* rhombohedral IGZO (space group R3m), tungsten-on-indium substitution (WIn), ordered model, charge +3, no free-carrier scattering, 1e20 defects/cm³: PBEsol (partly with r2SCAN force constants) + T-matrix and Boltzmann transport (remark: the same calculation in r2SCAN missed its lab check on dopants that give free carriers; the defect's scattering is probably a little low; the change in the bonds probably reaches beyond the atoms calculated; the real, disordered material conducts heat much less well) lattice thermal conductivity along the c axis at 300 K 11.6 W m-1 K-1
* 4H-carborundum, hydrogen-on-carbon substitution (HC), 4H polytype, quasi-cubic (k) C site, charge -1, H relaxed off the site, no free-carrier scattering, 1e20 defects/cm³, averaged over directions: HSE06 (partly with r2SCAN force constants) + T-matrix and Boltzmann transport (remark: the same calculation in r2SCAN missed its lab check on dopants that give free carriers; from a small supercell, whose images affect the defect strongly; rough, as an atom is too loosely held to be harmonic) κ_lat at 300 K with the defects modeled as pure mass disorder 449 W m-1 K-1